{"formula": "AcAuZn", "sg": "P63/mmc", "xc": "DFT (r2SCAN)", "per-atom electron population of the occupied Ac(6d) states": 2.6, "band center ε_6d − EF of occupied Ac states [eV]": -2.65, "per-atom electron population of the occupied Ac(5f) states": 0.5, "band center ε_5f − EF of occupied Ac states [eV]": -2.63, "per-atom electron population of the occupied Au(5d) states": 9.6, "band center ε_5d − EF of occupied Au states [eV]": -5.00}
{"formula": "InCu₂LaSi", "sg": "P4/nmm", "xc": "DFT (r2SCAN)", "per-atom electron population of the occupied In(5s) states": 1.1, "band center ε_5s − EF of occupied In states [eV]": -5.68, "per-atom electron population of the occupied In(5p) states": 2.4, "band center ε_5p − EF of occupied In states [eV]": -2.85, "per-atom electron population of the occupied Si(3p) states": 3.3, "band center ε_3p − EF of occupied Si states [eV]": -2.79}
{"formula": "SnAu₃Ba₂Ge₄", "sg": "P4̄m2", "xc": "DFT (r2SCAN)", "per-atom electron population of the occupied Ba(5p) states": 6.0, "band center ε_5p − EF of occupied Ba states [eV]": -13.62, "per-atom electron population of the occupied Au(5d) states": 9.6, "band center ε_5d − EF of occupied Au states [eV]": -4.91, "per-atom electron population of the occupied Sn(5s) states": 1.5, "band center ε_5s − EF of occupied Sn states [eV]": -7.40}
{"formula": "AgRh₂Si", "sg": "P4/mmm", "xc": "DFT (r2SCAN)", "per-atom electron population of the occupied Rh(4d) states": 8.5, "band center ε_4d − EF of occupied Rh states [eV]": -2.76, "per-atom electron population of the occupied Ag(4d) states": 9.8, "band center ε_4d − EF of occupied Ag states [eV]": -4.42, "per-atom electron population of the occupied Si(3p) states": 2.6, "band center ε_3p − EF of occupied Si states [eV]": -5.09}
{"formula": "ZnMn₂P₂O₈", "sg": "C2/c", "xc": "r2SCAN+U", "per-atom electron population of the occupied Zn(3d) states": 10, "Zn 3d-band center vs. VBM (occupied states) [eV]": -5.47, "per-atom electron population of the occupied Mn(3d) states": 5.2, "Mn 3d-band center vs. VBM (occupied states) [eV]": -2.43, "per-atom electron population of the occupied P(3p) states": 1.0, "P 3p-band center vs. VBM (occupied states) [eV]": -6.40}
{"formula": "Sn₃Tl₂Se₆", "sg": "C2/m", "xc": "r2SCAN+rVV10", "per-atom electron population of the occupied Tl(6s) states": 1.9, "band center ε_6s − EF of occupied Tl states [eV]": -5.25, "per-atom electron population of the occupied Tl(6p) states": 1.1, "per-atom electron population of the occupied Sn(5s) states": 1.5, "band center ε_5s − EF of occupied Sn states [eV]": -7.25, "per-atom electron population of the occupied Sn(5p) states": 2.0}
{"formula": "SmCdB5O10", "sg": "P21/c", "xc": "DFT (r2SCAN)", "per-atom electron population of the occupied Sm(5d) states": 1.1, "Sm 5d-band center vs. VBM (occupied states) [eV]": -2.93, "per-atom electron population of the occupied Cd(4d) states": 9.9, "Cd 4d-band center vs. VBM (occupied states) [eV]": -5.89, "per-atom electron population of the occupied B(2p) states": 1.1, "B 2p-band center vs. VBM (occupied states) [eV]": -5.23}
{"formula": "Ti₄SiBi₂", "sg": "I4/mcm", "xc": "DFT (r2SCAN)", "per-atom electron population of the occupied Bi(6p) states": 3.7, "band center ε_6p − EF of occupied Bi states [eV]": -2.97}
{"formula": "PtY₂Si₃", "sg": "P6/mmm", "xc": "DFT (r2SCAN)", "per-atom electron population of the occupied Y(4d) states": 2.1, "band center ε_4d − EF of occupied Y states [eV]": -2.83, "per-atom electron population of the occupied Pt(5d) states": 9.0, "band center ε_5d − EF of occupied Pt states [eV]": -4.31, "per-atom electron population of the occupied Si(3p) states": 3.0, "band center ε_3p − EF of occupied Si states [eV]": -3.90}
{"formula": "EuK₂P₄O₁₂", "sg": "I4̄", "xc": "DFT (r2SCAN)", "per-atom electron population of the occupied K(3p) states": 6.0, "K 3p-band center vs. VBM (occupied states) [eV]": -16.29, "per-atom electron population of the occupied Eu(5d) states": 0.8, "Eu 5d-band center vs. VBM (occupied states) [eV]": -8.27, "per-atom electron population of the occupied Eu(4f) states": 7.0, "Eu 4f-band center vs. VBM (occupied states) [eV]": -0.06}
{"formula": "Ba₂OClF", "sg": "P3m1", "xc": "r2SCAN+rVV10", "per-atom electron population of the occupied Ba(5p) states": 6.0, "Ba 5p-band center vs. VBM (occupied states) [eV]": -10.97, "per-atom electron population of the occupied O(2p) states": 5.5, "O 2p-band center vs. VBM (occupied states) [eV]": -0.36, "per-atom electron population of the occupied Cl(3p) states": 5.8, "Cl 3p-band center vs. VBM (occupied states) [eV]": -3.03}
{"formula": "MnSr₂BaS₄", "sg": "Cmcm", "xc": "r2SCAN+rVV10", "per-atom electron population of the occupied Ba(5p) states": 6.0, "Ba 5p-band center vs. VBM (occupied states) [eV]": -12.50, "per-atom electron population of the occupied Mn(3d) states": 5.4, "Mn 3d-band center vs. VBM (occupied states) [eV]": -2.36, "per-atom electron population of the occupied S(3p) states": 5.4, "S 3p-band center vs. VBM (occupied states) [eV]": -1.77}
{"formula": "ZrTi2Ru3", "sg": "P4/mmm", "xc": "DFT (r2SCAN)", "per-atom electron population of the occupied Zr(4d) states": 3.0, "band center ε_4d − EF of occupied Zr states [eV]": -3.02, "per-atom electron population of the occupied Ti(3d) states": 2.7, "band center ε_3d − EF of occupied Ti states [eV]": -2.71, "per-atom electron population of the occupied Ru(4d) states": 7.4, "band center ε_4d − EF of occupied Ru states [eV]": -2.94}
{"formula": "HfCrTe₄", "sg": "P2/m", "xc": "r2SCAN+rVV10", "per-atom electron population of the occupied Cr(3d) states": 4.9, "band center ε_3d − EF of occupied Cr states [eV]": -1.91, "per-atom electron population of the occupied Hf(5d) states": 2.9, "per-atom electron population of the occupied Te(5s) states": 1.8, "band center ε_5s − EF of occupied Te states [eV]": -10.85, "per-atom electron population of the occupied Te(5p) states": 4.3}
{"formula": "C₃₀H₂₂Cl₂CuN₂O₁₂", "sg": "P1̄", "xc": "r2SCAN+rVV10", "per-atom electron population of the occupied C(2p) states": 2.7, "C 2p-band center vs. VBM (occupied states) [eV]": -4.99, "per-atom electron population of the occupied O(2p) states": 4.6, "O 2p-band center vs. VBM (occupied states) [eV]": -4.07, "per-atom electron population of the occupied Cl(3p) states": 1.4, "Cl 3p-band center vs. VBM (occupied states) [eV]": -8.16}
{"formula": "monoclinic Eu₂SiO₄", "xc": "DFT (r2SCAN)", "per-atom electron population of the occupied Eu(5d) states": 0.8, "Eu 5d-band center vs. VBM (occupied states) [eV]": -6.69, "per-atom electron population of the occupied Eu(4f) states": 7.0, "Eu 4f-band center vs. VBM (occupied states) [eV]": -0.32, "per-atom electron population of the occupied Si(3p) states": 0.9, "Si 3p-band center vs. VBM (occupied states) [eV]": -8.09}